- amorphous SiO2 with 4.1 OH/nm², reaction O-SiCl3* + H2O → O-SiCl2(OH)* + HCl (co-reactant's ligand exchange; following O-H* + SiCl4 → O-SiCl3* + HCl; the grafted Si is bonded to one O of the surface), periodic surface cell, 1.45 nm²: rev-vdW-DF2//r2SCAN+rVV10 (remark: not checked against measurements; one patch of a glass that a learned potential made) ΔE_ads before reaction (negative if bound) -0.51 eV, E_rxn (separated products vs. separated reactants) -0.05 eV, best-site reaction energy including product desorption, from separated reactants to separated products (best of the sites found) -0.28 eV, E_rxn with the gaseous product still adsorbed, relative to the separated reactants -0.38 eV, desorption energy of the gaseous product 0.33 eV
- tetragonal PbTiO3 (P4mm), Cl on O's site, on the 1b site with 1 Ti neighbours at a mean 1.76 Å: DD-RSH-CAM (remark: a further charge may be stable; this method missed its lab check) highest stable charge state 1 e, lowest stable charge state q 0.00 e